DFT results

Calculations on trigonal Pd2AuAgSn (#156) (in the unit cell of Pd2AuInSn) with DFT (r2SCAN) yield a bulk resistivity × MFP, c direction of 15.04 10⁻¹⁶ Ω m².
With DFT (PBEsol), we obtain for RuWMo2 (Fm-3m) an elastic stiffness c44 of 117.6 GPa, a polarization-averaged intraband plasma energy of 7.386 eV, an orientation-averaged ρλ product of 4.894 10⁻¹⁶ Ω m², a polycrystalline Poisson's ratio ν (Hill average) of 0.353, a longitudinal acoustic velocity (polycrystalline average) of 5.689 km s⁻¹ and a vt (polycrystal) of 2.714 km s⁻¹.